Cd5S3SeTe (R3m) by DFT (r2SCAN) → density ρ 6.427 g/cm3, mean nearest-neighbor separation 2.788 Å, cell parameter a 3.968 Å, c-axis lattice parameter 49.15 Å, mean bond length between the Cd site and its 6 nearest neighbours 2.819 Å
cubic PdAuSn (F-43m) by DFT (r2SCAN) → density ρ 11.17 g/cm3, mean nearest-neighbor separation 2.731 Å, cell parameter a 6.308 Å, mean bond length between the Pd site and its 4 nearest neighbours 2.731 Å
trigonal Ca2ZnS3 (P-3m1) by DFT (PBEsol) → density ρ 3.350 g/cm3, mean nearest-neighbor separation 2.683 Å, cell parameter a 3.848 Å, c-axis lattice parameter 9.343 Å, mean bond length between the Zn site and its 6 nearest neighbours 2.589 Å
triclinic C12H10Br2ZnN2O4 (P-1) by HSE06+D3 → density ρ 2.246 g/cm3, mean nearest-neighbor separation 1.261 Å, cell parameter a 3.726 Å, lattice parameter b 6.849 Å, c-axis lattice parameter 14.01 Å, mean bond length between the Br site and its 5 nearest neighbours 2.696 Å
La4CuAg2Ga (R-3m) by DFT (r2SCAN) → density ρ 7.030 g/cm3, mean nearest-neighbor separation 3.213 Å, cell parameter a 5.328 Å, c-axis lattice parameter 26.07 Å, mean bond length between the Cu site and its 8 nearest neighbours 3.223 Å
rhombohedral Pt4GeS5 (R-3m) by DFT (r2SCAN) → density ρ 10.39 g/cm3, mean nearest-neighbor separation 2.514 Å, cell parameter a 3.606 Å, c-axis lattice parameter 43.15 Å, mean bond length between the S site and its 6 nearest neighbours 2.531 Å
triclinic NiPtAg12 (P-1) by DFT (r2SCAN) → density ρ 11.07 g/cm3, mean nearest-neighbor separation 2.796 Å, cell parameter a 4.963 Å, lattice parameter b 5.731 Å, c-axis lattice parameter 9.019 Å, mean bond length between the Ag site and its 12 nearest neighbours 2.870 Å
K2TeI6 (R-3) by HSE06+D3 → density ρ 4.110 g/cm3, mean nearest-neighbor separation 3.072 Å, cell parameter a 8.318 Å, c-axis lattice parameter 19.57 Å, mean bond length between the K site and its 6 nearest neighbours 3.706 Å